{"formula": "La6BiSbS6", "sg": "Cm", "xc": "r²SCAN", "⟨d_NN⟩ (S site, 4-fold coordination) [Å]": 2.878}
{"formula": "Cd2HgZnS4", "sg": "Pm", "xc": "r²SCAN", "⟨d_NN⟩ (S site, 4-fold coordination) [Å]": 2.503}
{"formula": "monoclinic Mg2CdZnS4", "sg": "Cm, no. 8", "xc": "r²SCAN", "⟨d_NN⟩ (S site, 4-fold coordination) [Å]": 2.445}